Calculated properties

Within r2SCAN+D3(BJ), S8 Ta1 Ti2 W1 (space group P3m1, no. 156) is found to have a lowest optical-branch frequency at the BZ center (negative for an imaginary mode) of 16.49 cm⁻¹.
ordered ZnS0.75Te0.25 (space group R3m, no. 160) was studied in r²SCAN, where its lowest optical-branch frequency at the BZ center (negative for an imaginary mode) equals 42.05 cm⁻¹.